DFT results

* gas-phase reaction GeH3(iBu) → GeH2 + isobutane: ωB97M(2)//PBE0-D3(BJ) (remark: not checked against measurements) reaction enthalpy at 298 K 135.5 kJ/mol